First-principles data

Zn3Ni2IrLa3, film with its surfaces parallel to the (10-10) planes, film thickness ~12 Å, plane indexed on the ordered lattice, Sm replacing the outermost La atoms | PBEsol | density of states within about 0.2 eV of the Fermi level 1.570 states/eV per atom | spin polarisation near the Fermi level 67.61 % | largest spin moment on one atom 5.643 μB
Hg4RbK3Cs4Te4 (P222) | r2SCAN | formation energy -0.91 eV per atom
Zn4Zr5Sc (P4/mmm), Hg-for-Zn substitution (site 1 of 2), 1/16 substitution | r2SCAN | density of states within about 0.4 eV of the Fermi level 0.754 states/eV per atom
AlNbZrC(11-20) (P-3m1), slab thickness = 8.0 Å | HSE06 | work function 3.11 eV
Pt5Se8Te2 (P3m1) | rVV10 | density of states within about 0.4 eV of the Fermi level 0.352 states/eV per atom
ZrV9Mo2Si4 (P1), close pair | PBEsol | density of states within about 0.4 eV of the Fermi level 1.071 states/eV per atom
HBiSe2O6 (Cc), nanosheet, 2 ML | HSE06+D3 | cleavage energy 0.23 J/m²
SnZn2Mg3 (P4/mmm), neutral antisite Zn on the Sn sublattice, supercell size: 54 atoms, reference: pure elements | HSE06 (remark: doubtful: it includes the strain energy of another functional's geometry) | formation energy 0.24 eV